Simulation summary

At the DFT-HSE06 level, interstitial C near the interface of Al2O3 on 4H-SiC(0001) (1.7 Å into the amorphous Al2O3 from interface 2, the C face, (000-1), of 4H-SiC against Al2O3, bonded to 1 Al + 2 O at charge 0, bonded to 2 Al + 1 O at charge -4) (remark: one site in one model; its rebonding leaves an atom further out short of a bond; involves a charge that breaks a bond of the interface's own; the defect moves or rebonds away from this site) shows a total spin magnetization in charge state -1 of 1 μ_B, a shortest bond distance from the C atom, to a neighbouring O, charge state -1 of 1.246 Å, an IAO-based partial atomic charge on C at total charge -1 of 0.32 e and a maximum on-site spin moment from Hirshfeld partitioning, on C, charge state -1 of 0.60 μ_B. According to DFT-HSE06, a Si dangling bond (backed by three O) with added F near the interface of SiO2 on Si(110) (model 2) (3.5 Å into the amorphous SiO2 from interface 1) (remark: one site in one model) has a total spin magnetization in charge state 0 of 0.00 μ_B, a shortest bond distance from the F atom, to a neighbouring Si, charge state 0 of 1.567 Å and an IAO-based partial atomic charge on F at total charge 0 of -0.54 e. At the DFT-HSE06 level, a Ge vacancy near the interface of HfO2 on Ge(001) (0.5 Å into the Ge from interface 1, the upper (001) face of Ge against HfO2, at a site bonded to 2 Ge + 2 O) (remark: one site in one model) shows a total spin magnetization in charge state -1 of 1 μ_B, a shortest O–Ge separation across the vacancy, charge state -1 of 1.77 Å and a maximum on-site spin moment from Hirshfeld partitioning, on Ge, charge state -1 of 0.11 μ_B. At the DFT-HSE06 level, an O vacancy near the interface of amorphous Al2O3 on ZnO(11-20) (0.5 Å into the ZnO from interface 1, at a site bonded to 1 Al + 3 Zn) (remark: one site in one model) shows a total spin magnetization in charge state 0 of 0.00 μ_B and a shortest Zn-Zn distance across the vacancy in charge state 0 of 2.77 Å.